Computed values

Compound	System	Theory	Remark	Electromechanical coupling kt² [%]
wurtzite GaN with Mg on 4.17% of the cation sites and Hf on 4.17% of the cation sites	stress-free, one quasi-random Ga44Mg2Hf2N48 cell	r2SCAN	not checked against measurements	2.1
wurtzite AlN with O on 12.5% of the anion sites and compensating vacancies on 4.17% of the cation sites	stress-free, Al46N42O6 cell	HSE06	the same calculation in r2SCAN+rVV10 missed its lab check	6.6
wurtzite AlN with Sr on 12.5% of the cation sites and Sn on 12.5% of the cation sites	stress-free, one quasi-random Al36Sr6Sn6N48 cell	HSE06	the same calculation in r2SCAN+rVV10 missed its lab check	4.3
wurtzite Al0.67Sc0.33N with O on 12.5% of the anion sites and compensating vacancies on 4.17% of the cation sites	stress-free, one quasi-random Al30Sc16N42O6 cell	LDA	the same calculation in r2SCAN+rVV10 missed its lab check	26.7
Mg-Ti co-doped wurtzite GaN with 25% Mg and 25% Ti on the cation sites	stress-free, one quasi-random Ga24Mg12Ti12N48 cell	PBEsol	not checked against measurements	6.2
wurtzite Ga0.75Sc0.25N with 16.7% Lu on the cation sublattice	stress-free, one quasi-random Ga28Sc12Lu8N48 cell	r2SCAN+rVV10	not checked against measurements	18.0
wurtzite-structure ZnO alloyed with Mg at 25% cation-site occupancy, Mg atoms filling entire columns along c	stress-free, Zn36Mg12O48 cell	LDA	not checked against measurements	10.3
Mg-Ge co-doped wurtzite GaN with 8.33% Mg and 8.33% Ge on the cation sites	stress-free, one quasi-random Ga40Mg4Ge4N48 cell	r2SCAN	not checked against measurements	1.6
Li-P co-doped wurtzite GaN with 8.33% Li and 8.33% P on the cation sites	stress-free, one quasi-random Ga40Li4P4N48 cell	r2SCAN+rVV10	not checked against measurements; functionals disagree widely	0.6
Zn-Hf co-doped wurtzite GaN with 8.33% Zn and 8.33% Hf on the cation sites	stress-free, one quasi-random Ga40Zn4Hf4N48 cell	HSE06	not checked against measurements	3.7
wurtzite GaN with 33.3% Gd on the cation sublattice	(0001) film at +2% biaxial strain, one quasi-random Ga32Gd16N48 cell	LDA	not checked against measurements	11.9
wurtzite GaN with 37.5% Sc on the cation sublattice	stress-free, one quasi-random Ga30Sc18N48 cell	r2SCAN+rVV10	not checked against measurements	11.7
P-doped wurtzite AlN (8.33% anion substitution)	stress-free, Al48P4N44 cell	PBEsol	the same calculation in r2SCAN+rVV10 missed its lab check	7.0
wurtzite GaN with 6.25% B on the cation sublattice	stress-free, one quasi-random Ga45B3N48 cell	r2SCAN	not checked against measurements	1.0
Ca-Hf co-doped wurtzite AlN with 8.33% Ca and 8.33% Hf on the cation sites	(0001) film at -1% biaxial strain, one quasi-random Al40Ca4Hf4N48 cell	r2SCAN	the same calculation in r2SCAN+rVV10 missed its lab check	6.5
wurtzite-structure GaN alloyed with Sc at 50% cation-site occupancy, Sc atoms filling entire columns along c	stress-free, Ga24Sc24N48 cell	r2SCAN	not checked against measurements	17.3
wurtzite AlN with In on 16.7% of the cation sites	(0001) film at +2% biaxial strain, one quasi-random Al40In8N48 cell	LDA	the same calculation in r2SCAN+rVV10 missed its lab check	10.6
wurtzite AlN with Ge on 18.8% of the cation sites and compensating vacancies on 6.25% of the cation sites	stress-free, one quasi-random Al36Ge9N48 cell	HSE06	the same calculation in r2SCAN+rVV10 missed its lab check	6.8
Zn-W co-doped wurtzite AlN with 6.25% Zn and 2.08% W on the cation sites	stress-free, one quasi-random Al44Zn3WN48 cell	HSE06	the same calculation in r2SCAN+rVV10 missed its lab check	7.0
wurtzite Al0.67Sc0.33N with La on 8.33% of the cation sites	(0001) film at +2% biaxial strain, one quasi-random Al28Sc16La4N48 cell	LDA	the same calculation in r2SCAN+rVV10 missed its lab check	28.7
Zn-Ta co-doped wurtzite AlN with 8.33% Zn and 4.17% Ta on the cation sites	stress-free, one quasi-random Al42Zn4Ta2N48 cell	r2SCAN+rVV10	this method missed its lab check	7.6
Zn-Ti co-doped wurtzite AlN with 8.33% Zn and 8.33% Ti on the cation sites	(0001) film at +1% biaxial strain, one quasi-random Al40Zn4Ti4N48 cell	r2SCAN	the same calculation in r2SCAN+rVV10 missed its lab check	10.3
Zn-Zr co-doped wurtzite AlN with 8.33% Zn and 8.33% Zr on the cation sites	stress-free, one quasi-random Al40Zn4Zr4N48 cell	r2SCAN	the same calculation in r2SCAN+rVV10 missed its lab check	7.9
wurtzite GaN with Li on 12.5% of the cation sites and Si on 25% of the cation sites	stress-free, one quasi-random Ga30Si12Li6N48 cell	PBEsol	not checked against measurements	1.8
Zn0.67Mg0.33O in the wurtzite structure with 2.08% of its O atoms removed without charge compensation	stress-free, one quasi-random Zn32Mg16O47 cell	PBEsol	not checked against measurements	10.6
wurtzite ZnO with 25% Cd on the cation sublattice	(0001) film at +3% biaxial strain, one quasi-random Zn36Cd12O48 cell	r2SCAN	not checked against measurements	21.9
w-AlN	(0001) film at +3% biaxial strain	r2SCAN	the same calculation in r2SCAN+rVV10 missed its lab check	14.6
wurtzite AlN with In on 4.17% of the cation sites and La on 4.17% of the cation sites	stress-free, one quasi-random Al44In2La2N48 cell	LDA	the same calculation in r2SCAN+rVV10 missed its lab check	7.4
wurtzite Ga0.75Sc0.25N with 16.7% Y on the cation sublattice	stress-free, one quasi-random Ga28Sc12Y8N48 cell	HSE06	not checked against measurements	16.6
wurtzite GaN with 33.3% Y on the cation sublattice	(0001) film at 0% biaxial strain, one quasi-random Ga32Y16N48 cell	PBEsol	not checked against measurements	11.4
wurtzite AlN with Li on 2.08% of the cation sites and Ti on 4.17% of the cation sites	stress-free, one quasi-random Al45Ti2LiN48 cell	r2SCAN	the same calculation in r2SCAN+rVV10 missed its lab check	7.5
Mg-Hf co-doped wurtzite GaN with 12.5% Mg and 12.5% Hf on the cation sites	stress-free, one quasi-random Ga36Mg6Hf6N48 cell	LDA	not checked against measurements	7.7